Computed values

Compound & Symmetry & Theory & Result \\
\hline
Mg1 S2 Sn1 & P6₃mc & r2SCAN+rVV10 & lattice constant a 3.942 Å; lattice constant c 14.79 Å; density 3.458 g/cm³; mean distance to the nearest neighbour 2.511 Å \\
TiFeNiAl & F-43m & OFR2 & net moment 0.2 μB/atom \\